Calculated properties

SmPd2Pb intermetallic (space group Pmma, #51), (100) face | RPBE (remark: on (100), nearest to Pd) | DFT-RPBE energy of side-by-side CH4 dissociation products 0.45 eV